Calculated properties

1. monoclinic ZrO2(-111) hydroxylated to 4.5 bridged OH groups/nm², Mg atom (bonded to 5 C, and to 2 O of the surface) of intact adsorbed MgCp2, surface coverage 0.75 nm⁻²: PBEsol ΔSCF on r2SCAN+rVV10 geometries (remark: not checked against measurements; partly dissociated, with a bond stretched by over 18%; a bond of the surface opens) Mg 2p3/2 binding energy shift with respect to the Mg atom bonded to 10 C in MgCp2 vapour -1.85 eV